Relaxed structures from a DFT study of interstitial F near the interface of amorphous HfO2 on amorphous In3GaZn2O8

They can include metastable forms and reference structures, such as a clean host or a free molecule. Learned potentials proposed many of the starting structures, and made any amorphous part.

A periodic cell (FGa10Hf40In30O160Zn20, net moment 1 μB), relaxed in r2SCAN:
261
Lattice="11 0 0 0 11 0 0 0 26.6804" pbc="T T T"
O 7.913 0.898 0.005
F 8.114 7.486 0.171
O 4.332 5.819 0.342
In 1.606 9.257 0.274
O 4.915 0.184 0.578
Ga 0.775 4.14 0.722
O 3.336 8.272 0.726
In 9.614 1.851 0.939
O 10.385 5.488 0.896
Zn 4.948 2.008 1.11
O 0.171 7.818 1.153
O 7.005 5.404 1.459
O 7.474 9.628 1.491
Zn 6.912 7.559 1.772
O 0.532 2.661 1.9
O 1.868 5.112 1.948
In 9.614 9.382 1.893
In 4.755 9.557 1.87
O 0.66 10.251 1.902
In 1.836 0.989 1.96
Zn 7.161 0.469 2.104
In 3.582 6.567 2.108
O 3.481 2.215 2.445
Zn 5.891 4.189 2.395
In 8.829 5.294 2.437
Ga 0.621 6.474 2.424
O 9.181 0.452 2.491
O 6.337 2.326 2.543
O 8.73 7.494 2.603
O 9.076 3.213 2.802
O 5.265 7.702 2.846
O 3.079 10.463 2.947
Zn 2.968 3.859 3.289
O 2.003 7.389 3.27
O 4.55 5.066 3.446
O 5.771 10.727 3.463
O 10.538 5.731 3.722
In 1.507 9.311 3.748
Zn 4.237 0.893 3.803
Zn 7.663 2.398 3.963
In 10.968 3.475 3.973
O 10.331 9.222 4.031
O 0.671 1.356 4.26
O 7.786 5.565 4.362
In 9.913 0.241 4.513
In 9.123 7.459 4.647
In 5.686 6.552 4.696
O 1.857 3.944 4.831
O 7.947 0.703 4.984
O 7.129 8.022 5.171
In 6.566 9.953 5.265
O 3.499 1.389 5.474
O 9.801 3.607 5.696
O 3.776 6.926 5.686
O 7.035 3.076 5.76
O 1.841 9.335 5.802
Ga 8.15 4.574 5.874
In 1.525 1.225 6.206
In 2.59 5.279 6.221
O 4.696 9.751 6.315
O 6.134 5.413 6.442
O 10.637 0.097 6.524
O 9.885 7.897 6.528
Ga 3.332 8.495 6.545
Ga 4.223 0.445 6.889
Zn 5.5 3.576 6.891
Zn 0.25 9.205 6.921
In 7.619 1.387 7.021
O 7.362 10.342 7.197
O 5.525 1.625 7.428
O 3.837 4.225 7.514
O 8.744 5.3 7.476
O 1.031 5.508 7.519
In 10.568 3.975 7.708
O 2.706 0.34 7.895
O 0.856 2.285 7.929
Ga 9.119 7.05 7.923
O 9.069 2.328 8.111
Zn 6.371 6.047 8.22
O 2.873 8.085 8.289
In 10.338 0.588 8.567
O 6.316 4.064 8.833
O 7.519 7.54 8.751
O 0.484 9.746 8.832
Zn 1.468 6.744 8.988
In 6.998 9.65 9.088
O 10.392 7.011 9.265
Zn 5.398 1.292 9.45
Zn 2.127 1.935 9.354
In 2.624 9.805 9.499
In 4.327 4.452 9.627
O 4.943 10.37 9.59
O 7.27 1.181 9.678
O 9.037 10.018 9.707
In 8.011 3.348 9.766
O 10.04 4.235 9.808
O 3.974 2.435 9.887
O 5.278 6.416 9.857
O 2.649 5.644 10.228
Ga 10.499 8.793 10.235
O 10.425 1.196 10.521
O 2.302 0.448 10.731
O 1.316 8.006 10.688
Ga 9.797 5.907 10.774
In 7.011 7.059 11.044
In 3.753 7.197 11.109
In 8.521 0.541 11.233
O 1.648 2.955 11.189
O 8.003 5.248 11.167
O 6.624 9.086 11.156
O 9.159 7.658 11.325
In 10.598 3.023 11.609
O 3.519 9.154 11.602
Ga 5.131 10.12 11.572
Zn 0.762 0.377 11.848
O 8.482 2.669 11.765
In 3.551 1.912 11.933
O 4.069 4.078 12.064
In 2.027 4.785 12.1
O 10.803 9.687 12.054
O 5.428 0.888 12.211
O 10.87 5.238 12.165
O 5.388 6.769 12.551
In 1.357 8.356 12.768
Zn 8.045 4.198 12.898
O 8.067 10.682 13.029
In 9.145 8.792 13.102
O 10.816 1.494 13.151
O 2.589 6.586 13.161
Ga 4.982 5.102 13.261
O 2.608 0.979 13.559
O 5.216 9.851 13.662
O 6.393 4.088 13.789
O 1.227 3.913 13.945
O 10.726 7.511 13.858
O 7.732 7.664 14.033
Zn 5.884 8.048 13.996
Hf 6.369 0.42 14.215
Zn 3.39 10.361 14.334
O 9.222 4.567 14.382
Hf 10.988 5.595 14.359
Zn 9.793 0.686 14.68
Hf 1.188 2.018 14.687
O 2.259 8.763 14.652
O 4.31 5.286 14.991
O 5.203 1.922 15.082
Hf 3.15 6.996 15.338
O 8.087 0.427 15.388
O 0.498 10.916 15.36
Zn 8.289 6.709 15.56
O 10.439 2.385 15.664
O 4.912 7.975 15.673
Hf 5.817 3.892 15.769
O 1.501 5.908 15.802
O 2.474 2.36 16.214
O 10.014 5.955 16.217
O 5.867 10.754 16.164
O 3.128 10.706 16.284
O 7.493 2.804 16.355
Hf 9.274 3.852 16.388
O 6.927 5.466 16.363
Hf 1.376 9.728 16.671
Hf 4.352 1.192 16.844
O 7.665 7.955 17.023
Hf 5.835 8.935 17.202
Hf 7.805 0.917 17.314
O 4.653 3.4 17.339
O 2.51 7.823 17.254
O 10.817 8.285 17.36
O 0.166 4.103 17.548
Hf 0.67 6.414 17.627
O 9.502 10.687 17.647
Hf 2.048 3.311 17.896
O 8.658 4.662 18.145
O 9.246 2.077 18.242
O 5.959 1.272 18.298
Hf 7.095 6.005 18.337
Hf 9.061 8.807 18.322
O 5.334 7.384 18.423
O 4.522 9.907 18.518
O 7.25 10.032 18.522
O 1.301 10.672 18.463
O 3.376 1.868 18.669
O 2.208 5.181 18.689
O 0.905 2.144 19.111
Hf 10.499 0.564 19.227
O 6.007 4.786 19.33
Hf 5.254 2.976 19.447
Hf 10.073 3.673 19.392
Hf 3.641 8.153 19.378
O 10.704 5.867 19.459
O 8.364 7.184 19.466
O 1.522 7.72 19.718
O 10.031 9.487 19.982
Hf 5.936 10.706 20.049
Hf 2.52 0.674 20.095
O 6.837 2.365 20.501
O 8.665 4.478 20.606
Hf 1.557 5.779 20.612
O 3.654 6.561 20.633
O 4.532 1.026 20.724
O 9.833 1.955 20.705
O 2.738 9.712 20.722
O 5.1 9.035 20.896
O 0.652 0.186 20.995
O 0.483 4.01 21.012
O 4.31 3.674 21.142
Hf 9.335 6.295 21.088
Hf 0.724 9.068 21.168
O 7.35 10.595 21.421
O 2.324 1.934 21.713
O 0.133 6.969 21.844
Hf 7.569 3.417 21.967
Hf 0.343 2.154 22.077
O 8.078 7.555 22.076
Hf 4.419 5.479 22.206
O 6.433 5.114 22.4
O 2.294 5.599 22.505
Hf 3.923 9.139 22.591
Hf 4.182 2.142 22.675
Hf 8.246 9.459 22.684
O 1.983 8.555 22.786
O 10.253 9.392 22.782
O 8.914 5.233 22.912
O 4.23 0.038 23.119
O 4.824 7.358 23.239
O 6.22 2.3 23.251
O 8.918 2.548 23.295
O 0.666 0.687 23.699
O 4.091 4.063 23.653
Hf 7.332 6.465 23.74
O 0.47 3.258 23.794
Hf 1.408 6.85 23.788
O 8.64 10.869 24.244
O 7.413 8.498 24.336
Hf 9.686 4.18 24.536
O 3.269 1.836 24.596
Hf 7.525 1.62 24.687
Hf 10.558 10.279 24.67
O 3.716 9.188 24.81
O 0.005 5.888 24.854
O 6.166 0.067 24.989
O 2.855 6.307 25.023
O 5.851 5.883 25.057
Hf 1.2 1.94 25.246
O 0.607 8.46 25.194
Hf 4.135 0.086 25.292
O 8.585 5.889 25.256
O 8.029 3.391 25.527
Hf 3.853 4.373 25.619
Hf 4.528 7.419 25.596
O 10.821 0.679 26.143
Hf 7.398 9.761 26.094
O 10.604 3.198 26.194
Hf 10.042 7.112 26.199
O 9.488 9.29 26.241
O 2.17 3.547 26.3
Zn 6.85 4.717 26.331
O 5.304 3.286 26.44
O 2.322 0.273 26.466
O 5.805 8.569 26.657

A periodic cell (FGa10Hf40In30O160Zn20, net moment 1 μB), relaxed in r2SCAN:
261
Lattice="11 0 0 0 11 0 0 0 26.6804" pbc="T T T"
O 5.266 3.374 0.035
O 7.902 0.898 0.075
F 8.132 7.585 0.126
O 5.827 8.623 0.088
In 1.622 9.192 0.292
O 4.327 5.811 0.396
O 4.214 0.149 0.55
Ga 0.808 4.149 0.727
O 3.354 8.241 0.744
In 9.614 1.919 0.935
O 10.404 5.522 0.929
Zn 4.803 1.857 1.09
O 0.187 7.84 1.178
O 7.008 5.485 1.441
O 7.542 9.678 1.503
Zn 6.921 7.63 1.78
In 9.699 9.42 1.889
In 4.678 9.578 1.903
O 0.775 10.288 1.884
O 0.491 2.73 1.96
Zn 5.734 4.149 2.002
O 1.881 5.111 1.968
Zn 7.233 0.501 2.112
In 3.597 6.558 2.162
In 1.703 1.052 2.429
In 8.798 5.325 2.443
Ga 0.62 6.468 2.415
O 9.261 0.471 2.506
O 3.427 2.217 2.532
O 6.27 2.257 2.481
O 8.746 7.545 2.591
O 9.011 3.238 2.792
O 5.261 7.724 2.877
O 3.079 10.457 3.168
O 2.007 7.353 3.295
Zn 2.989 3.895 3.368
O 4.605 5.024 3.379
O 5.787 10.718 3.41
O 10.532 5.761 3.729
Zn 4.329 0.942 3.832
Zn 7.558 2.457 3.928
In 1.551 9.238 3.878
In 10.904 3.566 3.997
O 10.39 9.246 4.039
O 0.639 1.399 4.305
O 7.829 5.607 4.362
In 9.886 0.239 4.567
In 9.122 7.478 4.648
In 5.72 6.503 4.679
O 7.91 0.704 4.943
O 1.828 3.909 4.893
O 7.125 8.033 5.145
In 6.559 9.949 5.27
O 3.518 1.425 5.479
O 7.012 3.065 5.723
O 9.759 3.636 5.72
O 3.82 6.871 5.757
Ga 8.074 4.606 5.896
O 1.863 9.144 5.928
In 1.544 1.402 6.24
In 2.585 5.252 6.294
O 4.696 9.744 6.339
O 6.187 5.389 6.415
O 10.698 0.136 6.538
O 9.852 7.962 6.529
Ga 3.405 8.423 6.654
Ga 4.214 0.446 6.889
Zn 5.464 3.555 6.893
In 7.609 1.408 6.994
Zn 0.247 9.223 6.967
O 7.396 10.354 7.188
O 5.531 1.592 7.439
O 8.723 5.345 7.488
O 0.977 5.572 7.507
O 3.792 4.165 7.556
In 10.517 4.028 7.724
O 2.677 0.401 7.864
Ga 9.091 7.106 7.92
O 0.839 2.367 7.964
O 9.052 2.326 8.116
Zn 6.446 6.013 8.186
O 3.009 8.084 8.468
In 10.333 0.606 8.584
O 7.502 7.585 8.749
O 6.334 4.019 8.822
O 0.508 9.756 8.868
Zn 1.378 6.714 9.028
In 7.01 9.698 9.095
O 10.348 7.037 9.269
Zn 2.087 2.054 9.413
Zn 5.403 1.305 9.461
In 2.618 9.946 9.466
In 4.355 4.43 9.628
O 4.898 10.39 9.588
O 7.27 1.139 9.709
O 9.061 10.035 9.716
In 8.011 3.335 9.794
O 10.019 4.254 9.824
O 5.339 6.368 9.787
O 3.976 2.43 9.915
O 2.673 5.649 10.195
Ga 10.496 8.797 10.268
O 10.433 1.237 10.532
O 2.278 0.517 10.748
In 3.758 7.368 10.66
O 1.267 7.916 10.721
Ga 9.771 5.928 10.792
In 6.986 7.076 11.072
O 6.568 9.094 11.123
O 1.641 3.016 11.193
O 7.981 5.268 11.177
In 8.548 0.554 11.26
O 9.136 7.679 11.34
O 3.462 9.159 11.578
Ga 5.091 10.132 11.584
In 10.603 3.062 11.66
O 8.481 2.683 11.79
Zn 0.752 0.386 11.873
In 3.551 1.947 11.965
O 4.06 4.094 12.066
In 2.043 4.854 12.082
O 10.816 9.688 12.059
O 5.416 0.898 12.215
O 10.868 5.268 12.165
O 5.245 6.827 12.469
In 1.376 8.346 12.779
Zn 8.081 4.242 12.919
O 8.046 10.658 13.021
In 9.136 8.789 13.13
O 10.797 1.497 13.166
Ga 4.981 5.159 13.22
O 2.275 6.489 13.41
O 2.598 0.984 13.564
O 5.187 9.853 13.637
O 6.402 4.157 13.757
O 1.215 3.891 13.926
O 10.697 7.571 13.914
O 7.677 7.629 13.986
Zn 5.823 8.031 13.958
Hf 6.365 0.41 14.205
O 9.285 4.61 14.374
Hf 0.084 5.653 14.372
Zn 3.384 10.368 14.351
Zn 9.797 0.693 14.705
Hf 1.19 2.033 14.695
O 2.266 8.772 14.679
O 4.328 5.309 14.968
O 5.223 1.936 15.057
O 8.087 0.409 15.385
Hf 3.131 6.973 15.368
O 0.495 10.923 15.362
Zn 8.305 6.723 15.533
O 10.439 2.388 15.682
Hf 5.839 3.909 15.735
O 4.901 7.98 15.665
O 1.536 5.843 15.915
O 5.847 10.745 16.133
O 2.483 2.394 16.214
O 10.042 5.983 16.225
O 7.522 2.815 16.32
O 3.117 10.74 16.289
Hf 9.294 3.887 16.368
O 6.953 5.468 16.355
Hf 1.376 9.736 16.662
Hf 4.361 1.215 16.823
O 7.68 7.963 17.014
Hf 5.84 8.936 17.184
Hf 7.825 0.932 17.306
O 4.7 3.405 17.322
O 2.521 7.837 17.287
O 10.824 8.301 17.372
O 0.152 4.102 17.57
Hf 0.664 6.436 17.671
O 9.517 10.681 17.654
Hf 2.03 3.321 17.905
O 8.653 4.657 18.144
O 5.971 1.271 18.263
O 9.246 2.066 18.256
Hf 7.088 6.002 18.335
Hf 9.063 8.804 18.335
O 5.333 7.366 18.393
O 4.536 9.902 18.504
O 7.267 10.041 18.518
O 1.315 10.679 18.458
O 3.385 1.885 18.663
O 2.215 5.17 18.725
O 0.904 2.143 19.127
Hf 10.512 0.551 19.23
Hf 3.635 8.147 19.329
Hf 5.267 2.954 19.42
Hf 10.061 3.671 19.388
O 6.022 4.771 19.355
O 10.692 5.874 19.47
O 8.349 7.176 19.471
O 1.508 7.706 19.714
O 10.046 9.466 20.007
Hf 2.546 0.649 20.079
Hf 5.991 10.709 20.061
O 6.845 2.285 20.475
O 8.663 4.47 20.621
Hf 1.565 5.781 20.628
O 3.659 6.591 20.65
O 4.547 1.004 20.706
O 9.819 1.943 20.709
O 2.765 9.678 20.705
O 5.162 9.027 20.841
O 0.681 0.172 20.982
O 0.475 4.03 20.996
O 4.343 3.623 21.142
Hf 9.346 6.297 21.093
Hf 0.757 9.059 21.194
O 7.384 10.576 21.473
O 2.344 1.917 21.703
Hf 7.579 3.347 21.938
O 0.153 6.955 21.87
Hf 0.35 2.168 22.034
O 8.129 7.596 22.09
Hf 4.444 5.429 22.176
O 6.459 5.023 22.41
O 2.333 5.543 22.505
Hf 4.019 9.015 22.533
Hf 4.194 2.105 22.663
Hf 8.342 9.493 22.744
O 2.061 8.477 22.779
O 8.924 5.276 22.915
O 10.354 9.414 22.857
O 5.057 7.246 23.094
O 4.223 10.963 23.06
O 6.231 2.212 23.251
O 8.897 2.558 23.307
O 0.488 0.819 23.614
O 4.152 4.022 23.677
Hf 7.282 6.483 23.666
O 0.466 3.325 23.755
Hf 1.431 6.793 23.804
O 7.421 8.514 24.348
O 8.671 10.859 24.341
Hf 9.67 4.19 24.515
O 3.251 1.801 24.595
Hf 7.529 1.582 24.711
O 3.944 9.014 24.683
Hf 10.797 10.276 24.748
O 0.02 5.826 24.873
O 2.946 6.283 25.006
O 5.873 5.871 25.105
O 6.104 0.086 25.169
Hf 1.152 2.002 25.165
O 0.598 8.292 25.188
Hf 4.009 10.964 25.16
O 8.564 5.898 25.255
O 1.902 10.698 25.536
O 8.033 3.35 25.565
Hf 3.882 4.373 25.636
Hf 4.605 7.384 25.696
Hf 7.484 9.756 26.082
O 10.793 0.825 26.169
O 10.621 3.292 26.19
Hf 10.068 7.098 26.185
O 2.196 3.53 26.296
Zn 7.021 4.821 26.306
O 9.607 9.337 26.274

A periodic cell (FGa10Hf40In30O160Zn20, charge +1), relaxed in r2SCAN:
261
Lattice="11 0 0 0 11 0 0 0 26.6804" pbc="T T T"
O 5.277 3.386 0.103
O 4.382 5.862 0.29
In 1.679 9.344 0.275
O 4.954 10.995 0.493
Ga 0.831 4.144 0.738
O 3.429 8.325 0.698
In 9.566 1.846 0.829
O 10.538 5.515 0.891
Zn 4.665 1.791 1.04
O 0.313 7.918 1.142
F 6.973 5.419 1.339
O 7.472 9.745 1.428
Zn 6.885 7.788 1.534
O 8.774 7.417 1.561
In 9.608 9.491 1.786
O 1.953 5.147 1.938
O 0.635 10.307 1.915
O 0.451 2.81 2.018
In 4.636 9.57 2.015
Zn 5.806 3.884 2.115
In 3.671 6.544 2.072
Zn 7.092 0.438 2.302
In 1.601 1.075 2.348
O 3.263 2.25 2.339
O 9.139 3.425 2.332
In 8.895 5.488 2.34
Ga 0.744 6.543 2.352
O 9.15 0.54 2.497
O 7.722 3.091 2.567
O 5.351 7.665 2.746
O 5.758 1.955 2.793
O 3.006 10.517 3.021
O 2.125 7.432 3.228
Zn 3.053 3.912 3.274
O 4.71 4.999 3.289
O 5.72 10.528 3.572
O 10.551 5.988 3.665
Zn 4.281 0.964 3.798
In 1.452 9.274 3.75
O 10.196 9.168 3.904
In 0.018 3.576 4.022
Zn 7.113 2.251 4.204
O 7.919 5.625 4.218
O 0.591 1.36 4.295
In 9.806 0.23 4.544
In 5.76 6.524 4.604
In 9.231 7.419 4.722
O 1.905 4.022 4.786
O 7.26 8.062 4.828
O 7.85 0.642 5.052
In 6.567 9.864 5.376
O 3.441 1.309 5.465
O 9.746 3.651 5.588
O 3.815 6.889 5.631
Ga 8.051 4.636 5.848
O 1.8 9.27 5.785
O 7.012 3.078 5.896
In 1.499 1.147 6.245
In 2.608 5.277 6.285
O 6.308 5.531 6.343
O 4.689 9.669 6.374
O 10.614 0.052 6.507
Ga 3.314 8.426 6.522
O 9.866 7.944 6.595
Ga 4.189 0.378 6.891
Zn 5.455 3.568 6.986
Zn 0.281 9.18 7.002
In 7.557 1.343 7.15
O 7.404 10.263 7.257
O 5.48 1.522 7.448
O 8.816 5.295 7.428
O 0.968 5.53 7.472
O 3.806 4.263 7.58
In 10.549 3.971 7.677
O 2.673 0.28 7.901
O 0.842 2.269 7.919
Ga 9.123 7.021 7.966
O 9.084 2.328 8.09
Zn 6.297 6.063 8.169
O 2.8 8.063 8.258
In 10.314 0.586 8.576
O 6.309 4.099 8.84
O 7.515 7.502 8.776
O 0.458 9.765 8.868
Zn 1.44 6.71 8.991
In 6.982 9.593 9.137
O 10.399 7.015 9.3
Zn 2.114 1.935 9.363
Zn 5.362 1.25 9.461
In 2.602 9.771 9.531
O 7.258 1.222 9.646
In 4.298 4.457 9.645
O 4.931 10.329 9.629
O 9.013 10.024 9.742
In 8.004 3.381 9.767
O 10.031 4.245 9.807
O 5.242 6.439 9.844
O 3.965 2.428 9.897
O 2.615 5.651 10.257
Ga 10.481 8.799 10.269
O 10.409 1.198 10.528
O 2.289 0.441 10.736
O 1.325 8.039 10.702
Ga 9.792 5.908 10.801
In 6.988 7.032 11.037
In 3.731 7.197 11.133
In 8.489 0.564 11.23
O 1.639 2.956 11.197
O 8 5.244 11.189
O 6.617 9.063 11.203
O 9.149 7.658 11.342
In 10.588 3.028 11.599
Ga 5.122 10.106 11.604
O 3.507 9.15 11.657
O 8.469 2.678 11.767
Zn 0.746 0.385 11.853
In 3.543 1.907 11.937
O 4.057 4.079 12.073
In 2.015 4.784 12.125
O 10.791 9.694 12.081
O 5.428 0.886 12.215
O 10.857 5.233 12.192
O 5.376 6.76 12.557
In 1.346 8.365 12.793
Zn 8.056 4.197 12.922
O 8.053 10.704 13.033
In 9.122 8.803 13.108
O 10.817 1.517 13.16
O 2.572 6.593 13.197
Ga 4.978 5.095 13.268
O 2.607 0.991 13.575
O 5.212 9.859 13.685
O 6.394 4.092 13.799
O 10.711 7.514 13.878
O 1.232 3.936 13.974
Zn 5.872 8.047 13.993
O 7.721 7.686 14.061
Hf 6.367 0.432 14.217
Zn 3.383 10.366 14.34
O 9.204 4.601 14.42
Hf 10.982 5.604 14.389
Zn 9.783 0.727 14.677
Hf 1.186 2.036 14.697
O 2.238 8.774 14.691
O 4.314 5.294 15.002
O 5.204 1.939 15.093
Hf 3.148 6.995 15.348
O 8.087 0.442 15.395
O 0.489 10.953 15.379
Zn 8.297 6.713 15.563
O 10.437 2.428 15.673
O 4.905 7.982 15.678
Hf 5.823 3.904 15.774
O 1.499 5.926 15.843
O 2.475 2.381 16.226
O 5.865 10.772 16.174
O 10.01 5.965 16.264
O 3.124 10.726 16.291
O 7.492 2.814 16.378
Hf 9.265 3.872 16.433
O 6.953 5.461 16.383
Hf 1.369 9.749 16.662
Hf 4.348 1.209 16.844
O 7.662 7.96 17.037
Hf 5.835 8.95 17.195
Hf 7.809 0.932 17.318
O 2.534 7.836 17.299
O 4.657 3.427 17.351
O 10.823 8.304 17.37
O 0.162 4.125 17.59
Hf 0.665 6.434 17.662
O 9.508 10.699 17.654
Hf 2.046 3.332 17.906
O 9.261 2.092 18.246
O 8.64 4.655 18.221
O 5.959 1.293 18.307
Hf 7.089 6.031 18.345
Hf 9.06 8.823 18.32
O 5.327 7.399 18.423
O 4.514 9.918 18.518
O 7.25 10.047 18.514
O 1.309 10.679 18.476
O 3.377 1.89 18.674
O 2.216 5.197 18.722
O 0.916 2.152 19.122
Hf 10.508 0.577 19.224
Hf 3.609 8.158 19.321
Hf 5.247 3.01 19.432
Hf 10.079 3.685 19.423
O 5.999 4.827 19.357
O 10.703 5.879 19.501
O 8.375 7.197 19.471
O 1.492 7.724 19.721
O 10.016 9.497 20.004
Hf 5.934 10.734 20.027
Hf 2.527 0.683 20.087
O 6.845 2.443 20.488
Hf 1.554 5.789 20.634
O 4.545 1.069 20.721
O 9.849 1.952 20.703
O 8.754 4.513 20.737
O 3.64 6.625 20.664
O 2.751 9.707 20.706
O 5.144 9.076 20.907
O 0.668 0.194 21.004
O 0.514 4.006 21.035
O 4.304 3.71 21.144
Hf 9.331 6.36 21.116
Hf 0.732 9.083 21.165
O 7.378 10.716 21.372
O 2.326 1.944 21.718
O 0.13 6.986 21.881
Hf 7.507 3.498 21.958
O 8.051 7.63 22.048
Hf 0.343 2.163 22.07
Hf 4.423 5.513 22.203
O 6.441 5.221 22.355
O 2.289 5.633 22.533
Hf 3.935 9.137 22.544
Hf 4.169 2.183 22.648
Hf 8.257 9.541 22.604
O 1.988 8.56 22.79
O 10.268 9.415 22.782
O 4.164 0.052 23.077
O 8.883 5.404 23.09
O 8.931 2.64 23.246
O 4.862 7.375 23.249
O 6.216 2.386 23.253
O 0.64 0.704 23.722
O 4.094 4.088 23.654
Hf 7.276 6.619 23.748
O 0.471 3.272 23.806
Hf 1.38 6.879 23.802
O 7.323 8.672 24.216
O 8.649 10.928 24.208
Hf 9.773 4.211 24.509
Hf 7.572 1.687 24.611
O 3.309 1.903 24.601
Hf 10.552 10.267 24.656
O 3.757 9.175 24.774
O 6.137 0.209 24.893
O 10.936 5.942 24.876
O 5.775 5.81 24.961
O 2.833 6.283 25.04
Hf 4.109 0.091 25.196
O 0.595 8.51 25.226
Hf 1.225 1.902 25.283
O 8.097 3.471 25.507
O 8.388 6.266 25.509
Hf 3.86 4.394 25.619
Hf 4.52 7.426 25.556
Hf 7.309 9.918 26.006
Zn 6.847 4.741 26.142
O 10.809 0.614 26.185
O 10.655 3.169 26.195
O 9.306 9.186 26.182
O 2.325 0.258 26.3
O 2.189 3.549 26.299
Hf 10.035 7.165 26.296
O 6.054 8.356 26.504
O 7.892 0.969 26.582
